Calculated properties

orthorhombic SnGe₂ (Pnnm, no. 58) | DFT (r2SCAN) | density of states within about 0.2 eV of the Fermi level 0.399 states/eV per atom
tetragonal TaRu₅Si₄ (P4/mmm, no. 123), (110) in-plane biaxial strain of -1.5% | hybrid DFT (HSE06) | density of states within about 0.2 eV of the Fermi level 0.279 states/eV per atom | mean in-plane stress, positive in tension -5.863 GPa